Computed values

Compound & Space group & Method & Average DOS within approximately ±0.2 eV of the Fermi level [states/eV per atom] & Polycrystalline shear modulus in the Voigt-Reuss-Hill approximation [GPa] & Hill Young's modulus EH [GPa] & Elastic stiffness coefficient c11 [GPa] & Elastic stiffness coefficient c12 [GPa] & Elastic stiffness coefficient c13 [GPa] \\
\hline
tetragonal Ti4IrAg & P4/mmm, no. 123 & PBEsol & 0.533 & 72.99 & 188.8 & 267.6 & 91.17 & 122.5 \\